First-principles data

PET-OMAD-S (machine-learned potential) gives RbAlP (C2/m) a volume per atom of 25 A^3/atom.